Computed values

At the r²SCAN+SOC level, Al2Sr3Ge2 in Immm (crystal structure from r²SCAN, cell edges a, b, c in order of increasing length) shows a ρλ along the a axis at constant λ of 25.3 ×10⁻¹⁶ Ω m², a (ρ₀λ)_b, constant mean free path of 38.4 ×10⁻¹⁶ Ω m², a resistivity–mean free path product for transport along c, constant-λ approximation of 465 ×10⁻¹⁶ Ω m² and a resistivity scaling figure of merit ρλ (constant-λ approximation, from orientation-averaged σ) of 44.3 ×10⁻¹⁶ Ω m². At the LAK level, GaAuHf in P-6m2 (r2SCAN-relaxed structure) shows a ρλ along the a axis at constant λ of 42.6 ×10⁻¹⁶ Ω m², a resistivity–mean free path product for transport along c, constant-λ approximation of 38.4 ×10⁻¹⁶ Ω m² and a resistivity scaling figure of merit ρλ (constant-λ approximation, from orientation-averaged σ) of 41.1 ×10⁻¹⁶ Ω m². According to LAK, CoReB in Pnma (r2SCAN cell and atomic positions, with c > a > b) has a ρλ along the a axis at constant λ of 25.5 ×10⁻¹⁶ Ω m², a (ρ₀λ)_b, constant mean free path of 8.58 ×10⁻¹⁶ Ω m², a resistivity–mean free path product for transport along c, constant-λ approximation of 16.2 ×10⁻¹⁶ Ω m² and a resistivity scaling figure of merit ρλ (constant-λ approximation, from orientation-averaged σ) of 13.8 ×10⁻¹⁶ Ω m². According to r2SCAN, Ni6MgGe6 in P6/mmm (r2SCAN-relaxed structure) has a ρλ along the a axis at constant λ of 19.8 ×10⁻¹⁶ Ω m², a resistivity–mean free path product for transport along c, constant-λ approximation of 7.81 ×10⁻¹⁶ Ω m² and a resistivity scaling figure of merit ρλ (constant-λ approximation, from orientation-averaged σ) of 13.1 ×10⁻¹⁶ Ω m². According to r2SCAN, AlAgLi2 in F-43m (remark: not checked against measurements) has a ρ₀ × λ, isotropic constant electron mean free path of 8.88 ×10⁻¹⁶ Ω m². According to HSE06, Ga12PdLu4 in Im-3m (r2SCAN-relaxed structure) has a ρ₀ × λ, isotropic constant electron mean free path of 29.5 ×10⁻¹⁶ Ω m². According to HSE06, IrNb in Pmma (remark: not checked against measurements; the lattice has imaginary phonons at 295 K in one or more functionals) has a ρλ along the a axis at constant λ of 11.3 ×10⁻¹⁶ Ω m², a (ρ₀λ)_b, constant mean free path of 6.68 ×10⁻¹⁶ Ω m², a resistivity–mean free path product for transport along c, constant-λ approximation of 9.02 ×10⁻¹⁶ Ω m² and a direction-averaged ρ₀λ product (constant mean free path approximation) of 8.59 ×10⁻¹⁶ Ω m². At the LAK level, In2RuLi in Fm-3m (remark: not checked against measurements) shows a ρ₀ × λ, isotropic constant electron mean free path of 9.89 ×10⁻¹⁶ Ω m². According to HSE06, InCa in Pm-3m (r2SCAN-relaxed structure) (remark: the lattice has imaginary phonons at 295 K in one or more functionals) has a ρ₀ × λ, isotropic constant electron mean free path of 12.4 ×10⁻¹⁶ Ω m². At the LAK level, CdPtCa in Pnma (r2SCAN cell and atomic positions, with c > a > b) shows a ρλ along the a axis at constant λ of 19.8 ×10⁻¹⁶ Ω m², a (ρ₀λ)_b, constant mean free path of 17.1 ×10⁻¹⁶ Ω m², a resistivity–mean free path product for transport along c, constant-λ approximation of 16.7 ×10⁻¹⁶ Ω m² and a resistivity scaling figure of merit ρλ (constant-λ approximation, from orientation-averaged σ) of 17.7 ×10⁻¹⁶ Ω m². According to LAK, FeB-type hafnium monosilicide (remark: not checked against measurements) has a ρλ along the a axis at constant λ of 32.9 ×10⁻¹⁶ Ω m², a (ρ₀λ)_b, constant mean free path of 28.9 ×10⁻¹⁶ Ω m², a resistivity–mean free path product for transport along c, constant-λ approximation of 35.1 ×10⁻¹⁶ Ω m² and a direction-averaged ρ₀λ product (constant mean free path approximation) of 32.1 ×10⁻¹⁶ Ω m². At the r²SCAN+SOC level, YZnGa in P63/mmc (r2SCAN structure) shows a ρλ along the a axis at constant λ of 17.7 ×10⁻¹⁶ Ω m², a resistivity–mean free path product for transport along c, constant-λ approximation of 27.8 ×10⁻¹⁶ Ω m² and a resistivity scaling figure of merit ρλ (constant-λ approximation, from orientation-averaged σ) of 20.1 ×10⁻¹⁶ Ω m². According to HSE06, LaCoGe3 in I4mm (r2SCAN structure) has a ρλ along the a axis at constant λ of 22.0 ×10⁻¹⁶ Ω m², a resistivity–mean free path product for transport along c, constant-λ approximation of 18.3 ×10⁻¹⁶ Ω m² and a resistivity scaling figure of merit ρλ (constant-λ approximation, from orientation-averaged σ) of 20.6 ×10⁻¹⁶ Ω m². According to r2SCAN, D019 Al3Y in P63/mmc (remark: not checked against measurements) has a ρλ along the a axis at constant λ of 26.4 ×10⁻¹⁶ Ω m², a resistivity–mean free path product for transport along c, constant-λ approximation of 11.0 ×10⁻¹⁶ Ω m² and a direction-averaged ρ₀λ product (constant mean free path approximation) of 18.0 ×10⁻¹⁶ Ω m². According to HSE06, beta-Sr2GeN2 (crystal structure from r²SCAN, cell edges a, b, c in order of increasing length) (remark: its Fermi surface is small, so slight doping could change this greatly; this method found a gap on its coarse mesh, which may be false) has a ρλ along the a axis at constant λ of 329 ×10⁻¹⁶ Ω m², a (ρ₀λ)_b, constant mean free path of 3070 ×10⁻¹⁶ Ω m², a resistivity–mean free path product for transport along c, constant-λ approximation of 911 ×10⁻¹⁶ Ω m² and a resistivity scaling figure of merit ρλ (constant-λ approximation, from orientation-averaged σ) of 673 ×10⁻¹⁶ Ω m². According to HSE06, PdBi in P63/mmc (r2SCAN structure) has a ρλ along the a axis at constant λ of 9.74 ×10⁻¹⁶ Ω m², a resistivity–mean free path product for transport along c, constant-λ approximation of 12.1 ×10⁻¹⁶ Ω m² and a resistivity scaling figure of merit ρλ (constant-λ approximation, from orientation-averaged σ) of 10.4 ×10⁻¹⁶ Ω m².